Computed values

compound & system & functional & result \\
\hline
biaxially strained Cl-covered Si(001)-(2×1), ε = +1.5% & reaction H(g) + Cl* → HCl(g) (abstraction by a radical) at a surface Si atom, periodic surface cell, 2.44 nm² & r2SCAN+rVV10 & change in activation energy on including ZPE, with the adsorbed state as the initial state 0.00 eV; ΔE$_{ZPE}$ of the TS with respect to the separated reactants 0.02 eV; zero-point energy correction to the adsorption energy before reaction 0.02 eV; change in zero-point energy from the separated reactants to the separated products 0.14 eV \\
silanol-terminated SiO$_{2}$(101) in the α-cristobalite structure, α$_{OH}$ = 4.9 OH/nm² (single silanols only) & reaction O-AlMe2* → O-Al(CH2)* + CH4 (hydrogen transfer between ligands; following O-H* + AlMe3 → O-AlMe2* + CH4; the grafted Al is bonded to one O and one OH of the surface), periodic surface cell, 1.63 nm² & r2SCAN+rVV10 & zero-point energy difference between transition state and initial state -0.13 eV \\